Computed values

When NaMnO₂ (space group P1̄) is calculated with TASK, the magnetic moment is 0.00 Bohr magnetons per atom.

We ran AM05 on W₂Co₃Cu (space group R3̄m) (in the unit cell of Nb₂Co₃Cu) and found that its magnetic moment is 0.31 Bohr magnetons per atom.

We ran PBEsol on CeZnCd (space group P6₃/mmc) (in the unit cell of CeZnIn) and found that its magnetic moment is 0.34 Bohr magnetons per atom.

We ran LDA on Ni₂Au (space group P3̄m1) and found that its magnetic moment is 0.38 Bohr magnetons per atom.

When SnReS₄ (space group C2/m) (P = 6 GPa) is calculated with rSCAN, the magnetic moment is 0.00 Bohr magnetons per atom.

We ran HSE06 on FeSeO4 (space group Cmcm) (remark: not the ground state; doubtful: it relaxed to a cell whose proportions differ from the given one's by over 8%) and found that its magnetic moment is 0.67 Bohr magnetons per atom.

We ran HSE06 on H₄CrO₂I₂ (space group Pmna) (P = 2.5 GPa) and found that its magnetic moment is 0.44 Bohr magnetons per atom.

When Ni₅Co₂Sn (space group I4/mmm) is calculated with r2SCAN, the magnetic moment is 0.76 Bohr magnetons per atom.

We ran PBEsol on WCoPt₂ (space group I4/mmm) (ferromagnetic (110) sheets with alternating magnetization) and found that its magnetic moment is 0.00 Bohr magnetons per atom.

We ran HSE06 on FeRh₃Ni₃ (space group I4mm) (remark: doubtful: the cell isn't fully relaxed) and found that its magnetic moment is 1.32 Bohr magnetons per atom.

We ran TASK on VSn₄Te₁₀ (space group P3̄m1) and found that its magnetic moment is 0.13 Bohr magnetons per atom.

When CoNi3Se4 (space group P-43m) is calculated with PBEsol+SOC, the magnetic moment is 0.17 Bohr magnetons per atom.

We ran rev-vdW-DF2 on BaVS3 (space group Pm-3m) (at 6 GPa) (remark: doubtful) and found that its magnetic moment is 0.05 Bohr magnetons per atom.

When Mn3Fe9Co2Ni (space group Cm) is calculated with PBEsol (remark: doubtful), the magnetic moment is 0.13 Bohr magnetons per atom.

We ran HSE06 on In₂MnZnF₆ (space group Fm3̄m) (-3% [110] uniaxial strain) and found that its magnetic moment is 0.50 Bohr magnetons per atom.

We ran PBEsol on BaCoC₂O₆ (space group R3̄m) (ferromagnetic (101̄0) sheets with alternating magnetization) and found that its magnetic moment is 0.00 Bohr magnetons per atom.

When Rb₂LiNiF₆ (space group Fm3̄m) (ferromagnetic (001) sheets with alternating magnetization) is calculated with HSE06, the magnetic moment is 0.00 Bohr magnetons per atom.

When GdInSe₂ (space group R3̄m) is calculated with PBEsol, the magnetic moment is 1.75 Bohr magnetons per atom.

We ran HSE06 on NbMnPd6 (space group P4/mmm) (at 10 GPa) and found that its magnetic moment is 0.60 Bohr magnetons per atom.

We ran r2SCAN on Rb₂CoF₄ (space group I4/mmm) (-2% [110] uniaxial strain) and found that its magnetic moment is 0.43 Bohr magnetons per atom.

When Ba₂MnWO₆ (space group C2/m) (in the unit cell of Sr₂MnWO₆) is calculated with PBEsol, the magnetic moment is 0.41 Bohr magnetons per atom.

We ran HSE06 on SrMnBi₂ (space group I4̄m2) (P = 3 GPa) and found that its magnetic moment is 0.00 Bohr magnetons per atom.

We ran HSE06 on NbCo₂ (space group P6₃/mmc) (under biaxial strain of -4.5% in the (101̄0) plane) (remark: doubtful: the cell isn't fully relaxed) and found that its magnetic moment is 1.50 Bohr magnetons per atom.

When L21 NbCo₂Al (P = 8 GPa) is calculated with HSE06, the magnetic moment is 0.50 Bohr magnetons per atom. As measured, NbCo2Al (L2_1, Fm-3m) at ambient pressure has a saturation moment per atom of 0.338 μB.